Formula; Symmetry; Theory; Result
Al5Ag3La2; P-4m2, no. 115; r2SCAN; "aluminum 3p occupation number per atom 2.2; occupied Al 3p band center relative to the Fermi level -2.98 eV"
Cu2LaBaSi2; P-3m1, no. 164; r2SCAN; "barium 5p occupation number per atom 6.0; occupied Ba 5p band center relative to the Fermi level -13.48 eV; lanthanum 5d occupation number per atom 2.1; occupied La 5d band center relative to the Fermi level -2.34 eV; lanthanum 4f occupation number per atom 0.2; occupied La 4f band center relative to the Fermi level -1.42 eV"
NbHfSi; I4/mmm, no. 139; r2SCAN; "hafnium 5d occupation number per atom 3.1; occupied Hf 5d band center relative to the Fermi level -2.06 eV; niobium 4d occupation number per atom 4.3; occupied Nb 4d band center relative to the Fermi level -2.22 eV; silicon 3p occupation number per atom 3.0; occupied Si 3p band center relative to the Fermi level -3.09 eV"
AlMnBaF7; C2/c, no. 15; r2SCAN+U; "fluorine 2p occupation number per atom 5.7; normalized first moment of the occupied F 2p projected density of states about the VBM -4.42 eV"
FeMn2B2; Cmmm, no. 65; r2SCAN; "manganese 3d occupation number per atom 5.8; occupied Mn 3d band center relative to the Fermi level -2.36 eV; iron 3d occupation number per atom 6.7; occupied Fe 3d band center relative to the Fermi level -2.48 eV; boron 2p occupation number per atom 2.7; occupied B 2p band center relative to the Fermi level -5.26 eV"
AuLaO3; P2_1/m, no. 11; r2SCAN; "oxygen 2p occupation number per atom 4.8; normalized first moment of the occupied O 2p projected density of states about the VBM -2.59 eV"
Sc3GeSe2; Immm, no. 71; r2SCAN; "selenium 4p occupation number per atom 4.8; occupied Se 4p band center relative to the Fermi level -4.88 eV"
GaIn2F5; P4/mmm, no. 123; r2SCAN; "indium 5s occupation number per atom 1.8; normalized first moment of the occupied In 5s projected density of states about the VBM -1.27 eV; indium 5p occupation number per atom 0.4; normalized first moment of the occupied In 5p projected density of states about the VBM -3.73 eV; gallium 4s occupation number per atom 0.4; normalized first moment of the occupied Ga 4s projected density of states about the VBM -7.31 eV"
KSbP2S6; P2_1, no. 4; r2SCAN; "sulfur 3p occupation number per atom 4.6; normalized first moment of the occupied S 3p projected density of states about the VBM -2.11 eV"
C10H16Cl2N4O8; P-1; r2SCAN+rVV10; "carbon 2p occupation number per atom 2.8; normalized first moment of the occupied C 2p projected density of states about the VBM -4.63 eV; hydrogen 1s occupation number per atom 0.7; normalized first moment of the occupied H 1s projected density of states about the VBM -5.72 eV; oxygen 2p occupation number per atom 4.7; normalized first moment of the occupied O 2p projected density of states about the VBM -3.05 eV"
Ag2F5; C2/c, no. 15; r2SCAN; "silver 4d occupation number per atom 9.1; occupied Ag 4d band center relative to the Fermi level -3.21 eV; fluorine 2p occupation number per atom 5.6; occupied F 2p band center relative to the Fermi level -3.44 eV"
Al9MnMg; P6_3/mmc, no. 194; r2SCAN; "manganese 3d occupation number per atom 6.2; occupied Mn 3d band center relative to the Fermi level -1.92 eV; aluminum 3p occupation number per atom 2.2; occupied Al 3p band center relative to the Fermi level -3.71 eV"